Calculated properties

Within DFT-r2SCAN, a (210)-oriented Ir surface (Fm-3m) (Ir atom 0.77 Å beneath the outermost atom, 15.5 Å stepped slab, in-plane cell a = 4.71 Å, b = 7.19 Å, angle 77°) is found to have a Bader charge of -0.02 e and a nearest-neighbour Ir-Ir distance of 2.619 Å.

Within DFT-r2SCAN, the (111) surface of SrO (Fm-3m) (17.9 Å slab, with a stepped cut in a cell of 7.30 × 7.30 Å at 60°, on one of the slab's two faces, for the outermost Sr atom) (remark: may depend on the slab's thickness) is found to have a Bader charge of 1.48 e and a closest Sr-O contact of 2.309 Å.